First-principles data

When zinc-blende GaN(110) (thickness t = 8.0 Å) is calculated with DFT-r2SCAN, the surface formation energy is 2.03 J/m2.
When TiPtSi(110) (#216) (thickness t = 4.2 Å) is calculated with DFT-PBE, the surface formation energy is 1.96 J/m2.
When Al2CO(010) (#46) (thickness t = 7.8 Å) is calculated with DFT (LDA) (remark: doubtful: it includes the strain energy of another functional's geometry), the surface formation energy is 1.54 J/m2.
When the (10-10) surface of CoCu (P-3m1) (4.3 Å film) is calculated with SevenNet-l3i5 (machine-learned potential), the surface formation energy is 1.83 J/m2.